Within r2SCAN meta-GGA, NiAs-type IrSb is found to have a resistivity at 300 K of a square wire 8 nm wide in r2SCAN of 32.0 μΩ cm.
AuPtLi$_{2}$ (I4/mmm) was studied in r2SCAN meta-GGA, where its resistivity at 300 K of a square wire 8 nm wide in r2SCAN equals 12.3 μΩ cm.
Within r2SCAN meta-GGA, Ga$_{3}$Zr (I4/mmm) is found to have a resistivity at 300 K of a square wire 8 nm wide in r2SCAN of 30.7 μΩ cm.
B2 ZnYb was studied in r2SCAN meta-GGA, where its resistivity at 300 K of a square wire 8 nm wide in r2SCAN equals 22.6 μΩ cm.
Within r2SCAN meta-GGA, Li4PdH4 (I4/mmm) is found to have a resistivity at 300 K of a square wire 8 nm wide in r2SCAN of 36.6 μΩ cm.
Pd$_{4}$LaNa (F-43m) was studied in r2SCAN meta-GGA, where its resistivity at 300 K of a square wire 8 nm wide in r2SCAN equals 90.2 μΩ cm.
Zr$_{3}$C (P6$_{3}$/mmc) was studied in r2SCAN meta-GGA, where its resistivity at 300 K of a square wire 8 nm wide in r2SCAN equals 55.1 μΩ cm.
Within r2SCAN meta-GGA, Heusler Ni$_{2}$LiGe is found to have a resistivity at 300 K of a square wire 8 nm wide in r2SCAN of 20.5 μΩ cm.
Within r2SCAN meta-GGA, In$_{2}$Mg$_{3}$N (P-3m1) is found to have a resistivity at 300 K of a square wire 8 nm wide in r2SCAN of 25.7 μΩ cm.
Al$_{5}$Ag$_{2}$Li (R-3m) was studied in r2SCAN meta-GGA, where its resistivity at 300 K of a square wire 8 nm wide in r2SCAN equals 19.1 μΩ cm.
Within r2SCAN meta-GGA, KGa3Ge (I4mm) is found to have a resistivity at 300 K of a square wire 8 nm wide in r2SCAN of 72.8 μΩ cm.
Within r2SCAN meta-GGA, Hf4Al3 (P6/mmm) is found to have a resistivity at 300 K of a square wire 8 nm wide in r2SCAN of 19.0 μΩ cm.
Within r2SCAN meta-GGA, TiInS$_{2}$ (R-3m) is found to have a resistivity at 300 K of a square wire 8 nm wide in r2SCAN of 56.0 μΩ cm.
Within r2SCAN meta-GGA, Rh3PtP2 (P-4m2) is found to have a resistivity at 300 K of a square wire 8 nm wide in r2SCAN of 24.9 μΩ cm.
AlGa (Cmc2$_{1}$) was studied in r2SCAN meta-GGA, where its resistivity at 300 K of a square wire 8 nm wide in r2SCAN equals 21.7 μΩ cm.
GaCu$_{4}$La (Cmmm) was studied in r2SCAN meta-GGA, where its resistivity at 300 K of a square wire 8 nm wide in r2SCAN equals 26.1 μΩ cm.